Compound, System, Method, Remark, Result
low-cristobalite SiO2 (101) facet terminated by single silanols at 4.9/nm², "O atom (in C6H21HfN3O4Ta; bonded to H and Ta; donating an H bond to O; one of 3 alike) of the adsorbed product of the step Ta-O-H* + Hf(NMe2)4 → Ta-O-Hf(NMe2)3* + HNMe2 (earlier: TaCl5 binds at O-H and loses Cl as HCl, then H2O replaces the grafted group's Cl with OH, releasing HCl (four times)), adsorption density 0.61 nm⁻²", r2SCAN ΔSCF on r2SCAN+rVV10 geometries, not checked against measurements; the product may have lower forms, "O 1s CLS relative to O coordinated to 2 H in an isolated H2O molecule -3.13 eV; O 1s binding-energy shift excluding final-state relaxation, relative to O coordinated to 2 H in gaseous H2O -0.06 eV; final-state relaxation contribution to the O 1s chemical shift from oxygen bonded to 2 hydrogen atoms in the free H2O molecule -3.07 eV"
amorphous In-Ga-Zn oxide (In:Ga:Zn = 4:2:3), "O atom (bonded to 1 In, 1 Ga and 2 Zn at 1.85 to 2.29 Å), defect-free, quenched sample 4", HSE06 on r2SCAN geometries, "such values missed their lab check; a learned potential made the glass; the sign means little, as η is near 1", oxygen-17 quadrupolar coupling C_Q 2.11 MHz
Sr adatom on a free-standing 1H-TaS2 monolayer with a V_S2 column vacancy (top and bottom S of the same column missing), -, r2SCAN+rVV10 on rev-vdW-DF2 geometries, "this method missed its lab check; noisy, as this method makes the sheet falsely magnetic; a lower state that displaces an atom of the sheet isn't counted", "E_ads at the most favorable site, referenced to the isolated atom, positive for binding 5.02 eV; energy at the most stable site relative to an adatom on the pristine sheet -0.02 eV"
gaseous Hf(SMe)4, -, PBE0-D3(BJ), -, interatomic distance between the central hafnium atom and the sulfur atom of the ligand 2.400 Å; intrinsic atomic orbital partial charge on the central hafnium 0.96 e; QTAIM charge on the central Hf 2.18 e
gas-phase ion-pair dissociation e⁻ + SiCl2(AsH3) → SiCl(AsH3)⁺ + Cl⁻ + e⁻, -, PBE0-D3(BJ)//ωB97X-D3(BJ), not checked against measurements, 0 K thermochemical threshold energy 7.29 eV
"Si0.5Ge0.5(100), with OH on each dimer's Si and H on its Ge, on alternate sides of the row, after replacing 2.4 OH per nm² by F", 1.23 nm² surface cell, HSE06//r2SCAN+rVV10, one random arrangement of the alloy; r2SCAN+rVV10 missed its lab check on level shifts, "vacuum-level shift ΔE_vac from the unmodified surface, with the slab-interior potential as reference 0.70 eV"
the gas-phase dissociative electron attachment e⁻ + TaOI2 → TaI2 + O⁻, -, r2SCAN-D4//ωB97X-D3(BJ), not checked against measurements; a ground state's spin is unsure, 0 K thermochemical threshold energy 6.80 eV
H-Ge(111) surface with each top Ge atom singly terminated, "etch step (*Ge)SiH2F + H(g) → *Ge• + SiH3F(g) (H• breaking the last Si-Ge back bond, from the Si side), 1.25 nm² surface cell", HSE06-D3(BJ)//r2SCAN+rVV10 with a ωB97M-V cluster correction, not checked against measurements, energy of adsorption before reaction (negative = favourable) 0.08 eV; ΣE(isolated products) − ΣE(isolated reactants) -1.20 eV; ΔE (separated reactants → adsorbed products) -1.45 eV; desorption energy of the gas-phase product 0.25 eV
surface decomposition of Al(CH3)2ClF* to Al(CH3)2F* + Cl* on the Al termination of Al3Ti(110), -, harmonic transition-state theory on RPBE//rev-vdW-DF2, -, "log10 of the forward rate coefficient in s⁻¹ at 200 °C 5.7; log10 of the forward rate coefficient in s⁻¹ at 300 °C 6.9; log10 of the forward rate coefficient in s⁻¹ at 400 °C 7.7; log10 of the reverse rate coefficient in s⁻¹ per surface site at 300 °C, for unit coverages of the reacting species 10.1"
the reaction IrCl(CO)* → Ir(CO)* + Cl* on Ir(111), -, RPBE//rev-vdW-DF2, -, "intrinsic activation energy of the surface step, from the adsorbed reactant 0.63 eV"
a-Al2O3 (7.2 OH/nm²), "reaction iPrOH → OiPr* + H* (by O-H scission; iPrOH = isopropanol), 1.11 nm² supercell", r2SCAN+rVV10, one patch of a glass that a learned potential made; the product is barely a minimum; the slab has a lower form, length of the new H-O bond in the product 1.04 Å; length of the new O-Al bond in the product 1.79 Å
"SiI2* -> SiI* + I* on RhSi(011) with the MnP structure, Si-terminated, in the b < a < c setting", -, optB88-vdW//rev-vdW-DF2, the same calculation in rev-vdW-DF2 missed its lab check, "intrinsic activation energy of the surface step, from the adsorbed reactant 0.33 eV; ETS relative to the gas-phase reactant -2.65 eV"